Compound, Symmetry, Method, Computed onset–gap separation (E_onset − E_gap) [eV], Direct absorption edge (α = 10 μm⁻¹) [eV], Absorption coefficient at 589 nm from direct transitions [per μm], Photovoltaic efficiency limit of a 0.5 μm film from direct optical transitions [%]
LiBiS2, No. 166, r2SCAN shifted to the HSE06 gap with spin–orbit coupling, 0.10, 2.15, 8.1, 29.7